Simulation summary

Formula  Symmetry  Case  Functional  Remark  Result
the reaction Al(N(CH3)2)Cl2* → Al(N(CH3)2)Cl* + Cl* on Al-terminated Al3Ti(110)  -  -  optB88-vdW//rev-vdW-DF2  the same calculation in rev-vdW-DF2 missed its lab check  activation barrier relative to the adsorbed reactant 0.26 eV; energy of the activated complex relative to the reactant in the gas phase -2.22 eV
InGaZnO4 in the amorphous phase  -  O atom (neighbours Ga at 1.87 Å (which has 4 O), Ga at 1.92 Å (3 O), In at 2.32 Å (6 O); 2.63 Å from the defect) at interstitial H (charge -1; as H on metal; nearest metals Ga at 1.6 Å, Zn at 2.0 Å, Ga at 2.8 Å, In at 3.0 Å and Ga at 3.3 Å)  r2SCAN meta-GGA  such values missed their lab check; a learned potential made the glass; usually not the lowest form at this charge; includes a lasting rearrangement of the glass  ¹⁷O quadrupolar coupling constant C_Q 5.15 MHz; quadrupolar asymmetry parameter ηQ 0.45
reaction GaF(OH)2(g) + e⁻ → Ga(OH)2⁺(g) + F⁻(g) + e⁻  -  -  r2SCAN-D4//ωB97X-D3(BJ)  not checked against measurements  thermochemical threshold at 0 K 9.86 eV
reaction PtF4(g) + e⁻ → PtF3⁺(g) + F⁻(g) + e⁻  -  -  CCSD(T)//ωB97X-D3(BJ)  not checked against measurements; a ground state's spin is unsure  thermochemical threshold at 0 K 11.28 eV
clean W(110)  -  methoxo(methyl)bis(methylcyclopentadienyl)hafnium adsorbed on a full inhibitor layer of (dimethylamino)trimethylsilane (bound by SiMe3(NMe2) → SiC5H14N* + ½ H2; 2.0 per nm²), supercell area of 1.48 nm²  r2SCAN+rVV10  not checked against measurements  molecular E_ads, negative for exothermic adsorption -0.60 eV
gas-phase reaction HfCp(OH)3 → HfCp(OH)2 + OH  -  -  r2SCAN-D4//PBE0-D3(BJ)  not checked against measurements  BDE at 298 K 502.9 kJ/mol
extra Cu atom in borophosphosilicate glass with 3 B and 2 P per 14 Si  -  net charge +1, mean of the cells  r2SCAN meta-GGA  the glass is a bond-switching model  atoms-in-molecules charge of Cu at the migration TS 0.76 e; total magnetic moment at the transition state of migration 0 μB; d_min(Cu–X), X = any atom, migration saddle point 1.98 Å; elastic strain energy of the glass network at the migration transition state 0.56 eV
reaction TiCl3(NSi2H6)(g) + e⁻ → TiCl3⁻(g) + NSi2H6(g)  -  -  PBE0-D3(BJ)//ωB97X-D3(BJ)  not checked against measurements  thermochemical threshold at 0 K 1.63 eV
α-quartz SiO2  P3221, trigonal  Sn_Si-O_i, charge -2, atom: Sn with 5 O at 1.95 to 2.04 Å, part of the defect  HSE06 ΔSCF on r2SCAN geometries  such values missed their lab check, which had only other elements  ΔEB(Sn 3d) relative to Sn_Si (q = 0) -2.74 eV
clean Cu(110)  -  inhibitor layer of aniline (bound by aniline → C6H6N* + ½ H2), supercell area of 1.08 nm²  RPBE//r2SCAN+rVV10  r2SCAN+rVV10 missed its lab check on layers' densities and losses  stepwise reaction energy per added molecule for a coverage increase from 0 to 0.9 molecules/nm² 0.63 eV; stepwise reaction energy per added molecule for a coverage increase from 0.9 to 1.9 molecules/nm² 1.08 eV; stepwise reaction energy per added molecule for a coverage increase from 1.9 to 2.8 molecules/nm² -0.17 eV; stepwise reaction energy per added molecule for a coverage increase from 2.8 to 3.7 molecules/nm² 0.50 eV; stepwise reaction energy per added molecule for a coverage increase from 3.7 to 4.6 molecules/nm² 1.89 eV
gaseous NbBr4  -  name: niobium tetrabromide  ωB97M-V//ωB97X-D3(BJ)  -  Nb 4d AO contribution to the excess-electron MO (optimized anion) 69 %; Br 4p AO contribution to the excess-electron MO (optimized anion) 26 %; weight of the relaxed anion's excess-electron orbital outside the span of the occupied free-atom shells 5 %; RMS radius of the excess-electron orbital in the relaxed anion 1.7 Å
monoclinic ZrO2  -  Cu_Zr center, charge-state-specific ground-state geometry  HSE06 hybrid DFT  the spin is unsure; not checked against measurements  minimum principal component of the elastic dipole tensor, charge state -1, Fermi level at the valence band maximum (positive for expansion) -7.3 eV; middle of the three eigenvalues of the elastic dipole P, charge state q = -1, Fermi level pinned at the VBM, P > 0 for expansion 1.9 eV; largest eigenvalue of the defect force-dipole tensor at charge -1, with the Fermi level at the valence band edge (positive when the defect expands the lattice) 2.3 eV
silicon (100)-(2×1) with a single chlorine on each dimer atom, after 5.1 Cl per nm² are replaced by fluorine  -  cell area 1.18 nm²  r2SCAN+rVV10  -  average Bader charge, before surface modification, on surface Si atoms that receive 1 added F 0.74 e; average Bader charge on surface Si atoms with 1 added F, after surface modification 0.90 e; mean d(Si–Si) of intact back bonds, pre-modification, surface Si receiving 1 added F 2.377 Å; average backbond length to Si after the modification for surface Si bound to 1 of the added F (intact backbonds only) 2.378 Å
L10 PtZn  P4/mmm  -  HSE06 hybrid DFT  not checked against measurements  ballistic conductance per unit area across the (001) plane 0.862 ×10¹⁵ S/m²; ballistic conductance per unit area across the (100) plane 0.644 ×10¹⁵ S/m²; ballistic conductance per unit area across the (110) plane 0.586 ×10¹⁵ S/m²; ballistic conductance per unit area across the (101) plane 0.712 ×10¹⁵ S/m²; ballistic conductance per unit area across the (111) plane 0.665 ×10¹⁵ S/m²; direction-averaged specific Sharvin conductance 0.693 ×10¹⁵ S/m²
gaseous Rh(CO)(CNMe)  -  name: carbonyl(methyl isocyanide)rhodium  r2SCAN-D4//ωB97X-D3(BJ)  not checked against measurements  first vertical ionization energy 6.92 eV; electron affinity (vertical) 0.91 eV; adiabatic EA 1.81 eV; anion VDE 2.31 eV
orthorhombic PtGe2  Pnnm, orthorhombic  structure optimized with r2SCAN, axes chosen so that b > a > c  r2SCAN + Boltzmann transport with a constant mean free path  not checked against measurements  transverse orbital magnetoresistance Δρ/ρ at Bλ = 100 T nm (averaged over three axes) 1.8 %; transverse orbital magnetoresistance Δρ/ρ at Bλ = 1000 T nm (averaged over three axes) 56 %; orbital LMR at B × MFP = 100 T nm (mean of three axes) 0.66 %; orbital LMR at B × MFP = 1000 T nm (mean of three axes) 16 %
amorphous MoO3 with 4.1 × 10¹⁴ OH/cm² (model of Mo native oxide)  -  reaction O-H* + MoO2Br2 → O-MoOBr2(OH)*, supercell area of 1.46 nm²  HSE06-D3(BJ)//r2SCAN+rVV10  r2SCAN+rVV10 missed its lab check on barriers; from a constrained structure, not a true saddle; one patch of a glass that a learned potential made  activation barrier from the adsorbed state 0.66 eV; saddle-point energy relative to the isolated reactants -0.17 eV
alpha-GaN  -  Ag_i center, in the lowest-lying minimum on its diffusion path  r2SCAN meta-GGA  a rival form or path lies close; not checked against measurements  relaxation volume for q = +1, EF at the VBM 19.9 Å³; relaxation volume ΔV_rel of the +1 charge state, Fermi energy at the conduction band edge 25.6 Å³
atomic H adsorbed on Si-terminated Mo3Si(110) precovered with 7.4 Br per nm²  -  1.35 nm² cell  optB88-vdW//rev-vdW-DF2  the same calculation in rev-vdW-DF2 missed its lab check on clean surfaces  H2(g)-referenced formation energy -0.09 eV; ΔE_ads relative to the clean surface (positive = weaker adsorption) -0.07 eV
adsorbed Cl atom on suspended monolayer SnS with the puckered, black-phosphorus-like structure  -  -  HSE06 hybrid DFT  not checked against measurements  defect formation energy in the neutral charge state, with the chemical potential set by Cl2 gas -0.66 eV
clean NiSi(010) (Pnma setting, b the shortest axis)  -  C atom (in C2H3O; bonded to 3 H and C) of reacted acetic acid (split into C2H3O (on Ni and Si) and OH (on Si)), surface concentration Γ = 0.89 nm⁻²  PBEsol ΔSCF on r2SCAN+rVV10 geometries  its lab check passed, but had no case like this; the thin slab distorts; the surface is metastable, as it has a lower form; other products may be lower  Fermi-referenced C 1s XPS binding energy calibrated to a single measured peak 284.28 eV
heavily molybdenum-doped β-Ga2O3 (C2/m) with dopants occupying 8.33% of the gallium sites (3.2×10²¹ atoms/cm³)  -  neutral impurity under periodic boundary conditions, site surrounded by 6 O, cell held at the undoped r2SCAN lattice, without spin-orbit coupling  HSE06 on r2SCAN geometries  not checked against measurements; other states lie between the host-like edges  calculated change in the gap between the host-like VBM and CBM on doping 0.319 eV; calculated minimum filled-to-empty band gap E_gap of the doped material across the Brillouin-zone sampling points 1.619 eV
SiClCH2CHCH2* → CH2CHCH2* + SiCl* over the Si-terminated (011) facet of IrSi (b < a < c)  -  -  RPBE//rev-vdW-DF2  no saddle was found on the path  ΔE_max of the proposed path vs. adsorbed reactant 0.48 eV
amorphous multicomponent oxide with In, Ga and Zn cations in a mole ratio of 2:3:1  -  O atom (neighbours Zn at 1.93 Å (which has 4 O), In at 2.09 Å (5 O), In at 2.23 Å (6 O); H at 2.02 Å; 2.02 Å from the defect) with the most spin in its sphere at interstitial H (charge 0; as H on metal; nearest metals Zn at 1.8 Å, Ga at 2.2 Å, In at 2.5 Å, Ga at 3.2 Å and Ga at 3.4 Å)  HSE06 on r2SCAN geometries  a learned potential made the glass; the structure isn't a minimum in HSE06; this form is never the stable one in HSE06  s contribution to the local spin moment in the PAW sphere 0.011 electrons; p-electron spin moment of the atom within its PAW sphere 0.296 electrons